{"formula": "Rb₂S₄ScY", "sg": "P-3m1, trigonal", "case": "(11-20) facet, 9.8 Å thick layer", "xc": "r²SCAN+D3(BJ)-ATM", "ionization potential [eV]": 4.41}
{"formula": "Cl₃FrTl", "sg": "Fm-3m, cubic", "case": "(110) facet, 7.8 Å thick layer", "xc": "GGA-PBEsol", "ionization potential [eV]": 6.39}
{"formula": "Sn2Se3Te", "sg": "Pmn21", "case": "sheet, 1 layer", "xc": "HSE12s", "remark": "doubtful", "ionization potential [eV]": 5.75}
{"formula": "Be₂MgSe₃", "sg": "Cc, monoclinic", "case": "(010) facet, 17.3 Å thick layer", "xc": "revTPSS", "ionization potential [eV]": 5.85}
{"formula": "SrHgO2", "case": "(11-20) film, about 12 Å thick, with Mg for the outermost Hg", "xc": "r²SCAN", "ionization potential [eV]": 4.54}
{"formula": "BiBr₆CsSr", "sg": "P312, trigonal", "case": "(11-20) facet, 3.8 Å thick layer", "xc": "HISS", "ionization potential [eV]": 7.54}
{"formula": "MgTe", "sg": "R-3m", "case": "sheet, 2 layers", "xc": "r²SCAN+D4", "ionization potential [eV]": 6.03}
{"formula": "copper indium ditelluride", "sg": "Pmn2₁, orthorhombic", "case": "(100) facet, 6.6 Å thick layer", "xc": "LDA", "ionization potential [eV]": 4.93}
{"formula": "AgCl₃Sn", "sg": "R-3, rhombohedral", "case": "(0001) facet, 12.0 Å thick layer", "xc": "MGGAC", "ionization potential [eV]": 7.02}
{"formula": "BrClZr", "case": "sheet", "xc": "LDA", "remark": "doubtful", "ionization potential [eV]": 4.28}
{"formula": "CaCdHP", "sg": "P6₃mc, hexagonal", "case": "(11-20) facet, 4.2 Å thick layer", "xc": "r²SCAN", "ionization potential [eV]": 4.87}
{"formula": "Cl₂HgO₂Pb₂", "sg": "C2/m, monoclinic", "case": "(110) facet, 3.7 Å thick layer", "xc": "HSE03", "ionization potential [eV]": 6.27}